Calculated properties

tetragonal Hg2Fe3Ti4 (I4/mmm)
functional: r2SCAN meta-GGA
V/N: 15.6 Å3/atom

hexagonal GaNi3Te2 (P63/mmc)
functional: r2SCAN meta-GGA
magnetic moment: 0.00 μB/atom

Pd5Zn (Cmcm)
functional: r2SCAN meta-GGA
remark: the magnetic order is undecided
maximum magnetic moment on an individual atom: 0.15 Bohr magnetons
μ_0M_s: 0.07 T
magnitude of the spin polarization at the Fermi level: 27 %
FM stabilisation energy against the most favourable competing order: 0.0 meV per magnetic atom

tetragonal Mg3Rb9H14F (I4/mcm)
functional: r2SCAN meta-GGA
heat of formation: -0.49 eV/atom

orthorhombic AlHgPSe (Pca21)
functional: r2SCAN+rVV10
V/N: 23.8 Å3/atom

monoclinic Sc20KSe30 (P2/m)
functional: r2SCAN meta-GGA
bulk modulus K: 22 GPa

monoclinic Lu10Li10O19 (C2)
functional: r2SCAN meta-GGA
magnetic moment: 0.00 μB/atom

monoclinic V2KO5 (C2/m)
functional: r2SCAN meta-GGA
crystal density: 3.03 g cm⁻³
cohesive energy: 5.64 eV/atom

triclinic W4PoO15 (P-1)
functional: r2SCAN+U
remark: with spin-orbit coupling
E_hull (compound itself excluded from the hull): 92 meV atom⁻¹

NbTcO4 (Pbcn), (130) surface
functional: RPBE
RPBE-calculated hydrogen adsorption energy ΔE_H*: -0.14 eV

Li2VF6 (Pnma)
functional: HSE06 hybrid DFT
calculated lowest direct bandgap: 3.44 eV

MnFe3Co4 (R-3m)
functional: r2SCAN meta-GGA
heat of formation: 0.06 eV/atom

tetragonal Ni8Nb (211) surface (I4/mmm)
functional: r2SCAN meta-GGA
WF: 4.42 eV

Ba5Sn2O9 (C2/m)
functional: r2SCAN meta-GGA
heat of formation: -2.60 eV/atom

rhombohedral MgY2O2Se2 (01-15) surface (R-3m)
functional: r2SCAN+rVV10
surface energy per unit area: 0.74 J/m^2

orthorhombic Al4MgAs4Te (Cmc21)
functional: r2SCAN+rVV10
G: 34 GPa
Young's modulus: 87 GPa

cubic SnMg30Te32 (110) surface (P-43m)
functional: r2SCAN+rVV10
remark: may be polar
surface energy per unit area: 0.46 J/m^2

orthorhombic Mg2PI (001) surface (Pna21)
functional: r2SCAN meta-GGA
remark: perhaps lowered by a distortion
surface energy per unit area: 0.41 J/m^2

monoclinic AlScLu2O6 (P21/c)
functional: HSE06 hybrid DFT
remark: without LO-TO splitting
highest Γ-point phonon frequency: 699 cm^-1

triclinic Cs2Sb3As3Te (P-1)
functional: r2SCAN+rVV10
crystal density: 4.61 g cm⁻³
E_hull (compound itself excluded from the hull): 98 meV atom⁻¹
cohesive energy: 2.75 eV/atom

rhombohedral BaLi4As2 (R-3m)
functional: HSE06+D3
calculated lowest direct bandgap: 1.83 eV
calculated SOC-corrected band gap: 1.06 eV
crystal density: 3.96 g cm⁻³
E_hull (compound itself excluded from the hull): -6 meV atom⁻¹

orthorhombic IrV2B2 (Pnnm)
functional: r2SCAN meta-GGA
crystal density: 10.36 g cm⁻³
E_hull (compound itself excluded from the hull): 48 meV atom⁻¹
cohesive energy: 6.50 eV/atom
electronic DOS g(E_F): 0.50 per eV per atom

tetragonal NbHfSi2SbS (P4/nmm)
functional: r2SCAN meta-GGA
heat of formation: -0.84 eV/atom

smithsonite (zinc carbonate)
functional: G0W0@r2SCAN
calculated E_g (G0W0): 6.97 eV

rhombohedral GaAcO3 (R-3c)
functional: HSE06 hybrid DFT
calculated VBM–CBM gap: 4.91 eV

Cr23C6-type Fe23B6 (Fm-3m), (100) surface
functional: r2SCAN meta-GGA
WF: 4.37 eV

orthorhombic Au2PdCs2 (010) surface (Cmcm)
functional: r2SCAN+rVV10
WF: 1.53 eV

triclinic SnZr2Sr6O10S2 (P-1)
functional: HSE06 hybrid DFT
calculated lowest direct bandgap: 3.88 eV

monoclinic Co4NiTe10 (C2/m)
functional: DFT (PBEsol)
calculated VBM–CBM gap: 0.00 eV

tetragonal VTi2CN2 (I4/mmm)
functional: r2SCAN meta-GGA
crystal density: 5.51 g cm⁻³
E_hull (compound itself excluded from the hull): 31 meV atom⁻¹
cohesive energy: 6.67 eV/atom
electronic DOS g(E_F): 0.32 per eV per atom

rhombohedral Mn7CoLa3Ca4O24 (R3), ion: O, by: vacancy, directions: 3
functional: a learned potential (on structures that it relaxed and DFT didn't)
E_m(V_O) for 3D percolation (MLIP): 0.86 eV

rhombohedral Ba16OTe15 (R3m)
functional: r2SCAN+rVV10
crystal density: 5.01 g cm⁻³
cohesive energy: 4.49 eV/atom